Calculated properties

r2SCAN meta-GGA predicts that Ti3NbS6 in R-3 has a states at the Fermi level of 0.49 per eV per atom.

r2SCAN meta-GGA predicts that Pd$_{2}$Zn in P$\bar{3}$m1 has a states at the Fermi level of 0.25 per eV per atom.

r2SCAN meta-GGA gives PdAl$_{3}$ in Pnma a states at the Fermi level of 0.24 per eV per atom.

r2SCAN meta-GGA predicts that ScTi$_{3}$Cu$_{2}$ in P4mm has a states at the Fermi level of 0.77 per eV per atom.

r2SCAN meta-GGA gives ZrFeZn in Imma a states at the Fermi level of 0.70 per eV per atom.

r2SCAN meta-GGA predicts that Y5Au2Sn in I4/mcm has a states at the Fermi level of 0.99 per eV per atom.

r²SCAN+rVV10 predicts that La3ZrAs4 in Cmmm has a states at the Fermi level of 0.27 per eV per atom.

r2SCAN meta-GGA predicts that Ba$_{3}$Sr$_{3}$In$_{2}$Ga in P$\bar{6}$2m has a states at the Fermi level of 0.48 per eV per atom.